{"formula": "amorphous In-Ga-Zn oxide (In:Ga:Zn = 1:4:1)", "case": "O atom (bonded to 1 In and 2 Ga; 3.87 Å from the defect) at an O vacancy (charge +2; the missing O was bonded to 3 Ga; nearest metals Ga at 2.4 Å, Ga at 2.7 Å, Ga at 2.9 Å, Ga at 3.3 Å and Ga at 3.5 Å)", "xc": "LAK on r2SCAN geometries", "remark": "such values missed their lab check; a learned potential made the glass", "¹⁷O NMR quadrupolar coupling parameter C_Q [MHz]": 2.84}
{"formula": "4H-SiC(0001), with one H on each top Si atom, after replacing 9.2 H per nm² by I", "case": "removal of one surface atom as CI4(g), 0.98 nm² cell", "xc": "rev-vdW-DF2//r2SCAN+rVV10", "remark": "not checked against measurements; a rebuilt layer, which a real surface needn't reach; an upper bound; on the hexagonally stacked one of this polytype's two terraces", "lowest removal energy found among the sites, with any ligands supplied by the surface [eV]": 6.42}
{"formula": "magnesium zinc selenide MgZnSe2", "sg": "#115", "case": "vanadium dopant on a Mg site, chemically ordered alloy, elemental reservoirs (Δμ_i = 0 for all species)", "xc": "r2SCAN+rVV10 with HSE06 band edges", "remark": "not checked against measurements", "defect formation energy E^f for a mid-gap Fermi level [eV]": 1.64, "most stable charge state with the Fermi level at midgap [e]": 1}
{"formula": "alpha-aluminum(III) oxide", "case": "Hf-vacancy pair (Hf_Al–V_Al), charge +2, spin 2, about C1 symmetry, nucleus: O with 3 Al at 1.90 to 2.05 Å, 2.84 Å from the atom with the most spin", "xc": "DD-PBE0 on HSE06 geometries", "remark": "the ground state is unsure", "¹⁷O A_iso [MHz]": -15.2, "anisotropic ¹⁷O hyperfine coupling constant b (A∥ = a + 2b) [MHz]": -31.9, "¹⁷O quadrupole coupling constant [MHz]": -13.7, "Voronoi spin population of the atom [electrons]": 0.847}
{"formula": "argutite (germanium(IV) oxide)", "case": "diffusion of O-site Cl via O vacancies, path: the lowest for long-range travel, charge +1", "xc": "PBEsol", "remark": "not checked against measurements", "migration barrier [eV]": 3.65, "activation volume for migration (positive when the barrier increases with pressure) [Å³]": 17.6, "biaxial strain sensitivity of the activation energy for migration, (001) plane, tension positive [meV/%]": -291, "(∂E_m/∂ε)_min over orientations, uniaxial stress along [100], tension positive [meV/%]": -106, "largest (most positive) strain coefficient of the migration energy among orientations, under uniaxial tension along [100] [meV/%]": -38}
{"formula": "atomic H adsorbed on Al/Rh-terminated RhAl(110) precovered with 11.9 H per nm²", "case": "surface cell area 1.01 nm²", "xc": "rev-vdW-DF2", "minimum bond length from adsorbed-species hydrogen to surface rhodium [Å]": 1.63}
{"formula": "β-Si3N4(0001) with NH2 at 6.0 × 10¹⁴ cm⁻² and NH at 6.0 × 10¹⁴ cm⁻²", "case": "reaction N-SiH(NH2)(NMe2)* + NH3 → N-SiH(NH2)2* + HNMe2 (co-reactant's ligand exchange; following N-H* + SiH(NMe2)3 → N-SiH(NMe2)2* + HNMe2 and then N-SiH(NMe2)2* + NH3 → N-SiH(NH2)(NMe2)* + HNMe2; the grafted Si is bonded to one NH of the surface), 1.50 nm² supercell", "xc": "r2SCAN+rVV10", "remark": "this method missed its lab check on barriers", "activation energy from the adsorbed state [eV]": 1.35, "ΔE_TS (vs. separated reactants) [eV]": 0.99, "backward activation energy from the adsorbed product complex [eV]": 1.25}
{"formula": "grain boundary diffusion of Ru along the Σ7 (321)[-111] symmetric tilt boundary in fcc Rh", "xc": "r²SCAN", "remark": "this method missed its lab check; may depend on the cell's width; not relaxed in its magnetic state", "change in diffusion activation energy from bulk to boundary (direction of lowest activation energy) [eV]": -1.86, "Q_gb − Q_v + E_seg (minimum over directions, E_seg < 0 for segregation) [eV]": -1.91}
{"formula": "S on O's site near the interface of amorphous HfO2 on monolayer MoS2", "case": "0.9 Å into the amorphous HfO2 from interface 2, at a site bonded to 3 Hf", "xc": "HSE06+D3(BJ)", "remark": "one site in one model", "net spin magnetic moment in charge state +3 [Bohr magnetons]": 1, "S–O bond length, the shortest bond of the S atom, in charge state +3 [Å]": 1.610, "IAO charge of the S atom, charge state +3 [e]": 0.33, "largest atomic Hirshfeld spin population, on S, charge state +3 [Bohr magnetons]": 0.54}
{"formula": "bare Mo(110)", "case": "C atom (bonded to H and 2 C, and to 2 Mo of the surface) of intact adsorbed 2,2,6,6-tetramethyl-3,5-heptanedione (enol), coverage 0.65 per nm²", "xc": "r2SCAN ΔSCF on r2SCAN+rVV10 geometries", "remark": "its lab check passed, but had no case like this", "C 1s core-level binding energy relative to E_F (calibrated against one experimental peak) [eV]": 284.26}
{"formula": "Zn4SeS3", "sg": "P-43m", "case": "interstitial W, an ordered alloy, with the pure elements as reservoirs", "xc": "rev-vdW-DF2 with HSE06 band edges", "remark": "a lower state may be missing; not checked against measurements", "defect formation energy E^f for a mid-gap Fermi level [eV]": 5.49, "most stable charge state with the Fermi level at midgap [e]": 2}
{"formula": "α-cristobalite SiO2(101) with 4.9 single silanols per nm²", "case": "band of the O-H stretch of hydrogen-bonded OH bonded to Si (the lower in wavenumber of 2 such; one mode per cell) at the reacting site after the step Hf-O-H* + InMe3 → Hf-O-InMe2* + CH4 (earlier: HfCl4 binds at O-H and loses Cl as HCl, then H2O replaces the grafted group's Cl with OH, releasing HCl (three times)), 1.6 nm² cell", "xc": "PBEsol", "remark": "not checked against measurements; noisy force constants; the product may have lower forms", "IR intensity per cell with the field normal to the surface [km/mol]": 420}
{"formula": "chlorine-covered rutile TiO2(110) with 2.6 on-top and 2.6 bridge-site Cl atoms per nm²", "case": "etch step *TiCl2 + HCl(g) → *TiCl2-Cl + H (on 1 O), where Cl is shared with Ti (HCl splitting its H-Cl bond), site with four Ti–O bonds (1.83, 1.84, 1.96, 2.01 Å) and two Ti–Cl bonds (2.47, 2.50 Å) on one Ti in the starting structure, 1.15 nm² per cell", "xc": "ωB97M-V//r2SCAN+rVV10", "remark": "not checked against measurements; a higher saddle may lie on the way; includes the strain of a crowded layer; other bonds change too; sensitive to the slab's thickness; the product isn't quite the equation's; the saddle covers only a later part of the step; the saddle covers only part of the step", "activation energy of the reverse reaction [eV]": 1.00}
{"formula": "amorphous In-Ga-O with In:Ga = 1:1", "case": "O atom (bonded to 1 In and 2 Ga; 3.00 Å from the defect) at an O vacancy with one H 4.3 Å away (charge -1; as H on metal; the missing O was bonded to 1 In and 2 Ga; the metals nearest to the vacant site are Ga at 1.6 Å, Ga at 1.7 Å, In at 1.8 Å, Ga at 2.7 Å and Ga at 4.2 Å)", "xc": "HSE06 on r2SCAN geometries", "remark": "such values missed their lab check; a learned potential made the glass; metals trap two of the electrons, and in HSE06 such forms are almost never as stable as charge +1", "¹⁷O NMR quadrupolar coupling parameter C_Q [MHz]": 4.88}
{"formula": "Ag", "sg": "Fm-3m", "case": "C migration by the interstitial mechanism", "xc": "r2SCAN+rVV10 on rescaled r2SCAN geometries", "remark": "the same calculation in r2SCAN missed its lab check on diffusivities", "3D migration energy barrier E_m without zero-point correction [eV]": 0.88, "3D diffusion barrier with r2SCAN zero-point correction [eV]": 0.86}
{"formula": "TiN/o-ZrO2/TiN stack in short circuit ((001)-oriented Pca2_1 film, Ti-terminated (111) electrodes)", "case": "8 cation planes thick, rock-salt TiN strained to fit the film, abrupt single-domain model, polarization counted from cubic fluorite, with 1/2 O removed and 1/2 F added for each outermost cation at its top interface, polarized away from the top interface", "xc": "TASK on r2SCAN+rVV10 geometries", "remark": "not checked against measurements; a band edge is near the Fermi level in r2SCAN+rVV10, so carriers may spill into the film; electrons in the film probably pin an interface's barrier; a band edge is near the Fermi level in r2SCAN+rVV10, so carriers may spill into the film in the reference capacitor; electrons in the film probably pin an interface's barrier in the reference capacitor", "change in the top electron barrier on going from the stoichiometric to the off-stoichiometric interface [eV]": -0.06}
{"formula": "cubic yttrium sesquioxide", "case": "N-Si pair (N_O–Si_Y), charge +3, spin 1/2, on the Y site with 6 O at a mean 2.28 Å, about C1 symmetry, nucleus: O with 1 N at 1.38 Å and 3 Y at 2.30 to 2.55 Å, 1.38 Å from the atom with the most spin", "xc": "PBEsol on HSE06 geometries", "¹⁷O A_iso [MHz]": -8.02, "anisotropic ¹⁷O hyperfine coupling constant b (A∥ = a + 2b) [MHz]": -35.6, "¹⁷O quadrupole coupling constant [MHz]": -10.9, "Voronoi spin population of the atom [electrons]": 0.211}
{"formula": "OH-terminated amorphous HfO2 (6.7 OH nm⁻²)", "case": "Cl atom (bonded to Si; accepting an H bond from O; one of 2 alike) of intact adsorbed Si2Cl6, adsorbed at an areal density of 0.84/nm²", "xc": "PBEsol ΔSCF on r2SCAN+rVV10 geometries", "remark": "not checked against measurements; one small patch, and a learned potential made the glass; at best metastable, as a reacted form is lower", "Cl 2p3/2 BE shift (reference: Cl attached to Si in Si2Cl6 vapor) [eV]": -3.73}
{"formula": "a free-standing (0001) film of 7 cation layers cut from α (corundum, R-3c) Al2O3", "case": "indexed on a 4.8 × 4.8 × 13.0 Å cell, 2×2 cell, bare, doped with 1 In for Al per 78 Å² cell, dopants in the middle layers", "xc": "r2SCAN on r2SCAN+rVV10 geometries", "remark": "not checked against measurements", "solution energy (taking up bixbyite In2O3 and giving off corundum) [eV per In]": 1.493, "absolute value of the change in the vacuum potential jump on dopant incorporation [eV]": 0.21}
{"formula": "Pt-Al compound Pt2Al3", "sg": "#164", "case": "substrate-free layer, 0.21 nm thick, parallel to the (01-12) plane, number of atomic layers: 3, T: 300 K, transport axis: [01-1-1]", "xc": "r²SCAN", "remark": "not checked against measurements", "ballistic conductance per unit width for a Fermi level shift of -0.2 eV [G₀/nm]": 0.503, "ballistic conductance per unit width for a Fermi level shift of -0.1 eV [G₀/nm]": 0.594, "ballistic conductance per unit width for a Fermi level shift of +0.1 eV [G₀/nm]": 1.01, "ballistic conductance per unit width for a Fermi level shift of +0.2 eV [G₀/nm]": 1.36}
{"formula": "wurtzite gallium mononitride", "sg": "#186", "case": "Be-vacancy pair (Be_Ga–V_N), charge +1, spin 1/2, about C3v symmetry, nucleus: Ga with 4 N at 1.93 to 1.98 Å, 3.08 Å from the atom with the most spin, mean of 6 alike", "xc": "DD-PBE0 on HSE06 geometries", "remark": "this charge is never the stable one", "nuclear quadrupole coupling constant (NQCC) of gallium-69 [MHz]": 10.0, "Voronoi spin population of the atom [electrons]": 0.004}
{"formula": "hydroxylated wurtzite ZnO(0001), with 5.6 bridging OH per nm²", "case": "reaction OH* + phenol → OPh* + H2O (surface group's replacement), 1.08 nm² cell", "xc": "r2SCAN+rVV10", "remark": "not checked against measurements; the polar slab has an unscreened field; the product isn't quite the equation's", "energy of the separated products relative to the separated reactants [eV]": -0.45, "reaction energy ΔE, separated reactants → adsorbed products (before desorption) [eV]": -1.86, "energy needed to release the adsorbed product into the gas phase [eV]": 1.41}
{"formula": "layered hexagonal Al0.67Sc0.33N co-doped with 4.17 cat% Mg and 4.17 cat% Hf, held flat", "case": "zero pressure, one Al28Sc16Hf2Mg2N48 SQS", "xc": "r2SCAN+rVV10", "volume per cation [Å³]": 22.36, "lattice constant ratio (c/a)": 1.247}
{"formula": "amorphous In-Zn oxide (In:Zn = 1:5)", "case": "H atom (neighbours Zn at 1.79 Å (which has 3 O), Zn at 1.82 Å (3 O), Zn at 2.00 Å (3 O); nearest O at 2.69 and 2.77 Å) at an O vacancy holding one H (charge -1; as H on metal; the missing O was bonded to 1 In and 3 Zn; nearest metals Zn at 1.8 Å, Zn at 2.0 Å, Zn at 2.2 Å, In at 2.7 Å and Zn at 3.0 Å)", "xc": "HSE06 on r2SCAN geometries", "remark": "such values missed their lab check, which had only other elements; a learned potential made the glass; it may ionize in a larger cell; metals trap two of the electrons, and in HSE06 such forms are almost never as stable as charge +1; includes a lasting rearrangement of the glass", "²H C_Q [MHz]": -0.032, "quadrupolar asymmetry parameter η_Q": 0.19}
{"formula": "interstitial H near the a-Al2O3/a-Si3N4 interface", "case": "on the a-Si3N4 side, 2.3 Å from interface 2, bonds: 1 N at charge +1, 1 Al and 1 Si at charge -1", "xc": "TASK", "remark": "one site in one model; the H stays a proton, with its electrons on the stack's own atoms; its depth differs with its charge; the same calculation in HSE06 missed its lab check", "effective correlation energy U for defect charge q = 0 [eV]": -4.12}
{"formula": "InAl3As4", "sg": "P-43m", "case": "B on Al's site, an ordered alloy, with the pure elements as reservoirs", "xc": "HSE06", "remark": "not checked against measurements", "defect formation energy E^f for a mid-gap Fermi level [eV]": 2.37, "most stable charge state with the Fermi level at midgap [e]": 0.00, "E_f(q = 0, E_F = E_VBM) [eV]": 2.37}
{"formula": "β-gallium sesquioxide", "sg": "#12", "case": "Be-Hf pair (Be_Ga–Hf_Ga), most favourable atomic arrangement for each defect charge", "xc": "DD-r2SCAN", "remark": "not checked against measurements", "V_rel (q = 0) [Å³]": -0.6, "slope of the defect formation energy versus biaxial strain in the (001) plane (tensile positive) for charge state 0 [meV/%]": -4, "strain derivative of the defect formation energy under uniaxial tension along [100], charge state 0 [meV/%]": -7}
{"formula": "iridium (Ir)", "sg": "#225", "case": "cleavage along a (111) plane doped with Y at Ir sites, 3.91 Y atoms/nm² (1 per 4 primitive surface cells), charge-neutral supercell, cleaved between atomic layers 2.22 Å apart", "xc": "r²SCAN", "remark": "not checked against measurements", "change in the work of rigid separation from the pure host value, per yttrium atom [eV]": -0.64, "critical cleavage stress σ_c for rigid separation [GPa]": 36.4, "relative change in peak traction with respect to the pure crystal [%]": -14.2}
{"formula": "hydrogen interstitial (H_i) in a-In-Ga-Zn-O with In:Ga:Zn = 1:3:6", "case": "Fermi energy at E_C, chemical potential set by ½H2", "xc": "HISS", "remark": "a learned potential made the glass; the activation energy is too high, to judge by measurements", "σ over samples of min E_f + E_m (long-range), charge +1 [eV]": 0.08}
{"formula": "an O vacancy with added F near the interface of SiO2 on the polar faces of 4H-SiC", "case": "3.1 Å into the amorphous SiO2 from interface 1, the Si face, (0001), of 4H-SiC against SiO2", "xc": "HSE06", "remark": "one site in one model", "net spin magnetic moment in charge state 0 [Bohr magnetons]": 1, "F–Si bond length, the shortest bond of the F atom, in charge state 0 [Å]": 1.571, "IAO charge of the F atom, charge state 0 [e]": -0.54, "largest atomic Hirshfeld spin population, on Si, charge state 0 [Bohr magnetons]": 0.65}
{"formula": "dimerized Si(100) (2×1) with a single Br chemisorbed on every dimer atom", "case": "one impact of a neutral 50 eV Ar atom, incident at 30° from the normal, on a line that passes 1.73 Å from Br 2.1 Å above the top and 1.54 Å from Si 1.2 Å below the top, slab at 0 K, depths below the host's highest atom, negative above it", "xc": "r2SCAN molecular dynamics", "remark": "the slab is thin for this impact; one trajectory, not a mean", "projectile depth in the 0.8 fs snapshot [Å]": -4.96, "projectile depth in the 5 fs snapshot [Å]": -4.39, "projectile depth in the 9.2 fs snapshot [Å]": -3.83, "projectile depth in the 13.4 fs snapshot [Å]": -3.27, "projectile depth in the 17.8 fs snapshot [Å]": -2.71, "projectile depth in the 22.6 fs snapshot [Å]": -2.14}
{"formula": "Ti substituting for Ni at the coincidence interface of NiAl(110) with Si-terminated 3C-SiC(111)", "case": "substitutional on Ni (0.6 Å from the interface plane, one solute per 1.16 nm²), 10:14 commensurate cells, misorientation 10.9°, SiC strains 1.4% and -0.6%", "xc": "r²SCAN", "remark": "not checked against measurements; an idealized interface, with no sites tried inside the SiC", "segregation energy from substitutional solution in the NiAl bulk (negative when the solute is bound) [eV]": -1.74}